Mn4Pt2CuAg (space group No. 21), under biaxial strain of +1% in the (001) plane / r2SCAN meta-GGA / DOS near E_F (about ±0.2 eV) 0.365 states/eV per atom / maximum local spin moment 3.797 μ_B
CeSc2In3 (space group No. 123), constrained to the CeY2In3 lattice / DFT-LDA / DOS near E_F (about ±0.2 eV) 1.946 states/eV per atom / spin polarization near the Fermi level 47.35 % / maximum local spin moment 0.684 μ_B
Sr2HfNbSe6 (space group No. 123) / optB88-vdW / DOS near E_F (about ±0.2 eV) 0.301 states/eV per atom
Sc2FeVO6 (space group No. 146) / DFT (PBEsol) (remark: doubtful) / DOS near E_F (about ±0.2 eV) 0.388 states/eV per atom / spin polarization near the Fermi level -100 % / maximum local spin moment 3.454 μ_B
TiS2 (space group R-3m) / DFT-LDA / DOS near E_F (about ±0.2 eV) 0.165 states/eV per atom / mean Fermi speed 2.910 10⁵ m/s
YRu2Cd3 (space group No. 191) / HISS / DOS near E_F (about ±0.2 eV) 0.715 states/eV per atom
ScMnFe2C (space group No. 123) / OFR2 / DOS near E_F (about ±0.2 eV) 0.750 states/eV per atom / spin polarization near the Fermi level -76.41 % / maximum local spin moment 1.851 μ_B
Ba3Sr5Mg (space group No. 44) / DFT (PBEsol) / DOS near E_F (about ±0.2 eV) 1.091 states/eV per atom
LuCuAl4Ge2 (space group No. 166) / DFT (PBEsol) / DOS near E_F (about ±0.2 eV) 0.162 states/eV per atom / isotropic shear modulus μ (Hill approximation) 55.76 GPa / aggregate Young's modulus Y (VRH) 138.3 GPa / elastic constant C11 166.6 GPa / elastic constant C12 63.85 GPa / elastic constant C13 45.10 GPa
W2B (space group No. 140), uniaxial strain ε = -1.5% along [001] / DFT (PBEsol) / DOS near E_F (about ±0.2 eV) 0.587 states/eV per atom / E_strained − E_unstrained 3.569 meV atom⁻¹ / σ (uniaxial, tension positive) -6.304 GPa
Sr6In2O (space group No. 225), uniaxial strain ε = +1% along [111] / WC / DOS near E_F (about ±0.2 eV) 1.206 states/eV per atom
Co4Mn3Fe (space group No. 229) / r2SCAN meta-GGA / DOS near E_F (about ±0.2 eV) 0.651 states/eV per atom / spin polarization near the Fermi level 65.28 % / isotropic shear modulus μ (Hill approximation) 118.5 GPa / aggregate Young's modulus Y (VRH) 298.5 GPa / elastic constant C11 326.3 GPa / elastic constant C12 146.9 GPa
Zr2Sn (space group I4/mcm) / WC / DOS near E_F (about ±0.2 eV) 0.545 states/eV per atom
La4Au3Ge (space group Pmm2) / mBEEF / DOS near E_F (about ±0.2 eV) 0.827 states/eV per atom
Ni3AgSn2Sb (space group Cm), at 12 GPa / r2SCAN meta-GGA / DOS near E_F (about ±0.2 eV) 0.377 states/eV per atom
Zr2PbP (space group P63/mmc) / DFT-LDA (remark: doubtful: the average over energy may be far from the value at the Fermi level itself, and can even change the other way) / DOS near E_F (about ±0.2 eV) 0.745 states/eV per atom
Ta4Ru5Al (space group No. 123) / BEEF-vdW / DOS near E_F (about ±0.2 eV) 0.783 states/eV per atom
YTiBr6 (space group No. 225) / r2SCAN meta-GGA / DOS near E_F (about ±0.2 eV) 0.758 states/eV per atom / spin polarization near the Fermi level 100 % / maximum local spin moment 0.921 μ_B
Sc2AuSi3 (space group No. 187) / DFT (PBEsol) / DOS near E_F (about ±0.2 eV) 0.404 states/eV per atom
Cr2Rh3 (space group I4/mmm) / DFT (PBEsol) / DOS near E_F (about ±0.2 eV) 0.968 states/eV per atom
Ag4SeF2 (space group No. 10) / r2SCAN meta-GGA / DOS near E_F (about ±0.2 eV) 0.130 states/eV per atom / total energy with respect to the I4/mmm structure -70.00 meV atom⁻¹
alpha-Sr2VO4, under biaxial strain of -1% in the (100) plane / OFR2 / DOS near E_F (about ±0.2 eV) 0.323 states/eV per atom / spin polarization near the Fermi level 85.13 % / maximum local spin moment 0.839 μ_B
La3LuTe2SeS (space group Pm) / HSE06 hybrid DFT / DOS near E_F (about ±0.2 eV) 0.276 states/eV per atom
V2CAs2 (space group R-3m) / rev-vdW-DF2 (remark: doubtful: the average over energy may be far from the value at the Fermi level itself, and can even change the other way) / DOS near E_F (about ±0.2 eV) 0.722 states/eV per atom